According to RPBE//rev-vdW-DF2, the reaction CH3C(CH)CHC(CH3)CH2O* → CH3C(C)CHC(CH3)CH2O* + H* on Ru(10-11) (remark: not checked against measurements) has a ΔE of reaction with adsorbates at infinite separation of -0.45 eV. At the rev-vdW-DF2//r²SCAN+rVV10 level, the reaction O-H* + Ru(tmm)(CO)3 → O-Ru(CO)3(tmm·H)* (Ru(tmm)(CO)3 = tricarbonyl(trimethylenemethane)ruthenium) at a full inhibitor layer of acetic acid (bound by AcOH + OH* → C2H3O2* + H2O; 3.4 per nm²) on OH-terminated amorphous SiO₂ (4.1 OH nm⁻²) (supercell area of 1.45 nm²) (remark: not checked against measurements; one patch of a glass that a learned potential made; the slab has a lower form) shows a final-state energy with products adsorbed, relative to reactants at infinite separation of 0.97 eV. According to optB88-vdW//rev-vdW-DF2, the reaction MoOF* → MoF* + O* on Mo(321) (remark: this method puts whole depositions too far uphill) has a ΔE of reaction with adsorbates at infinite separation of -0.09 eV. At the rev-vdW-DF2 level, the reaction CH3C(O)O* → CH3CO* + O* on Rh(111) (remark: not checked against measurements) shows a ΔE of reaction with adsorbates at infinite separation of 0.23 eV. At the rev-vdW-DF2 level, the H-transfer step from adsorbed CHCHCCHO to the Ir(111) surface, CHCHCCHO* → CHCHCCO* + H* (remark: not checked against measurements) shows a ΔE of reaction with adsorbates at infinite separation of -0.08 eV. At the RPBE//rev-vdW-DF2 level, the dissociation step *CNH₂ → *NH₂ + *C on the (110) facet of CoAl terminated by both Al and Co (remark: not checked against measurements) shows a ΔE of reaction with adsorbates at infinite separation of 0.63 eV. At the rev-vdW-DF2 level, SiI₃OC(CH₃)(CHC(CH₃)(O))* → SiI₂OC(CH₃)(CHC(CH₃)(O))* + I* on the Si-terminated IrSi(011) surface (b < a < c) (remark: not checked against measurements; a lower, chelated state may have been missed) shows a ΔE of reaction with adsorbates at infinite separation of -1.81 eV.